DFT results

Task: estimate the DFT-HSE06 result for CsK$_{2}$Br$_{3}$ [Immm].
Answer: CBM effective mass 0.39 m_e

Q: What does DFT-r2SCAN give for GaTaO$_{4}$ [C2/m]?
A: The CBM effective mass is 1.60 m_e.

Task: estimate the DFT-HSE06 result for Li$_{2}$TlAsS$_{4}$ [I$\bar{4}$2m].
Answer: CBM effective mass 0.79 m_e

Q: What does optPBE-vdW give for BaMgLaBiO$_{5}$ [Imm2] (remark: doubtful)?
A: The CBM effective mass is 1.18 m_e.

Q: What does DFT (LDA) give for a two-dimensional crystal of Sn$_{2}$ZrF$_{8}$ [C2/m] (2 layers) (remark: doubtful)?
A: The CBM effective mass is 1.82 m_e.

Q: What does MS2 give for K$_{2}$NaNbSe$_{4}$ [I$\bar{4}$2m]?
A: The CBM effective mass is 0.88 m_e.

Q: What does DFT-PBEsol give for Ag2InBS4 [I-4]?
A: The CBM effective mass is 0.17 m_e.

Task: estimate the HISS+SOC result for SnZrBr$_{6}$ [C2/m] (remark: doubtful).
Answer: CBM effective mass 0.97 m_e